{"compound": "the reactant complex of the gas-phase reaction MoOF4 + Si(OSiH3)3 → MoF4 + Si(O)(OSiH3)3", "system": "doublet; second reactant: a molecular model of an E′ centre, which is a threefold Si with an unpaired electron; surface modeled: silica", "method": "ωB97M-V//ωB97X-D3(BJ)", "remark": "not checked against measurements", "ΔH(298 K) relative to separated reactants [kJ/mol]": -17.2}
{"compound": "bare Co(0001) slab", "system": "C atom (in C11H10Co2O5; bonded to O and Co, and to 3 Co of the surface; one of 3 alike) of the adsorbed product of the step CCTBA → CO* + C11H10Co2O5* (CCTBA dissociates at its Co-C bond), 1.19 nm⁻² coverage", "method": "RPBE ΔSCF on r²SCAN+rVV10 geometries", "remark": "not checked against measurements; the product may have lower forms", "core-level C 1s binding-energy shift (relative to C bonded to O and Co in gaseous CCTBA, a mean over 6 such atoms, after adding the adsorbate-free surface's work function) [eV]": -2.67}
{"compound": "α-cristobalite SiO2(101) with 4.9 single silanols per nm²", "system": "Ni atom (in HNiS; bonded to S, and to 2 O of the surface) of the adsorbed product of the step O-Ni(C5H5)* + H2S → O-Ni(SH)* + CpH (earlier: NiCp2 binds at O-H and loses Cp as CpH), coverage 0.61 per nm²", "method": "PBEsol ΔSCF on r²SCAN+rVV10 geometries", "remark": "its lab check passed, but had no case like this; its calibration, in a metal, may not carry over; the product may have lower forms; less sure, as electrons probably drifted into a level that the hole pulls down; about the mean of a spin-split line; functionals disagree widely; less sure for a transition metal in a compound", "Ni 2p3/2 BE (vs. E_vac of the adsorbate-free surface, one-point calibration to experiment) [eV]": 860.38}
{"compound": "tetragonal germanium oxide", "system": "As_Ge-Al_Ge associate, charge 0, atom: As with 6 O at 1.80 to 1.87 Å, part of the defect", "method": "PBEsol ΔSCF on r²SCAN geometries", "remark": "such values missed their lab check", "As 3d XPS chemical shift vs. As on the Ge site (q = +1) [eV]": -0.40}
{"compound": "post-reaction complex for the gas-phase ligand metathesis SnH(CH3)3 + AlH3 → SnH2(CH3)2 + AlH2(CH3)", "system": "total electron spin 0", "method": "PW6B95-D3(BJ)//ωB97X-D3(BJ)", "remark": "not checked against measurements", "ΔH(298 K) relative to separated reactants [kJ/mol]": -63.6}
{"compound": "Al0.67Sc0.33N in the flat-layer P6_3/mmc-type hexagonal structure (planarity imposed), with Zn on 8.33% and Si on 8.33% of cation sites", "system": "no applied stress, one SQS realization with cell contents Al24Sc16Si4Zn4N48", "method": "r²SCAN+rVV10", "volume per cation site [Å^3]": 21.89, "axial ratio": 1.255}
{"compound": "reaction Al(CH3)2(Cp)* → Al(CH3)(Cp)* + CH3* on Al-terminated D023-ZrAl3(110)", "method": "harmonic transition-state theory on rev-vdW-DF2", "remark": "this method missed its lab check on barriers; the saddle has no imaginary mode on a rigid slab", "log10 of the forward rate constant in s⁻¹ at 200 °C": 12.4, "log10 of the forward rate constant in s⁻¹ at 300 °C": 12.4, "log10 of the forward rate constant in s⁻¹ at 400 °C": 12.4, "base-10 logarithm of the per-site reverse rate constant in s⁻¹ at 300 °C and unit coverages": 10.6, "log10 of the probability of reaction per surface impingement from the gas at 300 °C": 0.0}
{"compound": "amorphous In-Ga-Zn oxide (In:Ga:Zn = 1:2:1)", "system": "Zn atom (bonded to 4 O; 3.41 Å from the defect) at an O vacancy holding one H (charge -1; as H on metal; the missing O was bonded to 2 Ga and 1 Zn; nearest metals Ga at 1.4 Å, Ga at 2.1 Å, Zn at 2.6 Å, Ga at 2.9 Å and Ga at 3.1 Å)", "method": "HSE06 on r²SCAN geometries", "remark": "such values missed their lab check; a learned potential made the glass; it may ionize in a larger cell; metals trap two of the electrons, and in HSE06 such forms are almost never as stable as charge +1", "⁶⁷Zn quadrupolar coupling constant C_Q [MHz]": -39.1}
{"compound": "cubic SrTiO3 (Pm-3m) with Ce on 6.25% of the Ti sites (1.0×10²¹ cm⁻³)", "system": "periodic array of neutral dopants, at the undoped r2SCAN lattice, no spin-orbit coupling", "method": "LAK on r²SCAN geometries", "remark": "not checked against measurements; forms that distort the whole host were lower", "zone-folding-corrected conduction-band group velocity relative to the undoped band's, at the Fermi level that one electron per dopant would give": 1, "conduction-band spectral weight after unfolding, at the energy one electron per impurity atom would reach [%]": 71, "projection of the conduction band onto Ce atoms at the Fermi energy for one electron per dopant atom [%]": 0.5, "projected weight of the undoped conduction band on the atom to be replaced, at the level one electron per dopant would reach [%]": 6.0}
{"compound": "dissociation of adsorbed SiH2I2 into adsorbed SiHI2 and H on the Cl-covered, Si-terminated Mo3Si(110) surface (8.9 Cl nm⁻²)", "system": "surface cell area 1.35 nm²", "method": "r²SCAN+rVV10//rev-vdW-DF2", "remark": "the same calculation in rev-vdW-DF2 missed its lab check on clean surfaces' barriers; the surface itself rearranges; the barrier may be too high, as the path starts above the reactants' lowest state; the layer rearranges into a higher form than its reference, and a lower one may exist", "reverse reaction barrier with respect to separately adsorbed products [eV]": 1.93}
{"compound": "clean rutile SnO2(110)", "system": "ordered monolayer of the amine C4H11N (R-NH2 → RNH2*, R = butyl), 2.33 × 10¹⁴ molecules/cm², 1 per cell", "method": "rev-vdW-DF2", "remark": "this kind of calculation missed its lab check; sensitive to the slab's thickness; such changes were mostly too negative", "work function shift relative to the uncoated surface, from the vacuum potential step in the absence of band bending [eV]": -2.04}
{"compound": "reaction CoCl2* + Si* → CoCl* + SiCl* on Co/Si-terminated CoSi(100) precovered with 13.7 Si per nm²", "system": "surface cell area 1.17 nm²", "method": "harmonic transition-state theory on rev-vdW-DF2", "remark": "this method missed its lab check on clean surfaces' barriers; it may split as it lands; the surface itself rearranges; the barrier may be too high, as the path starts above the reactants' lowest state; a lower path, on which other bonds change too, may exist; the path may rise further; the barrier may be too low, as DFT didn't follow the whole path; only an estimate, as no saddle converged", "base-10 logarithm of the per-site forward rate constant in s⁻¹ at 200 °C and unit coverages": 0.4, "base-10 logarithm of the per-site forward rate constant in s⁻¹ at 300 °C and unit coverages": 2.7, "base-10 logarithm of the per-site forward rate constant in s⁻¹ at 400 °C and unit coverages": 4.3}